Computed values

Calculations on Ca2NiRhSi2 (P-4m2) with r²SCAN yield an unscreened free-electron (Drude) plasma energy of 3.92 eV, a minimum principal-axis bare plasma energy ħω_p,min of 3.10 eV, a ħω of the lowest plasmon of 14.67 eV, a plasmonic figure of merit −ε′/ε″ at 633 nm of 0.09, an αs (opaque sample) of 46 % and a fraction of daylight transmitted by a 10-nm-thick film of 34 %.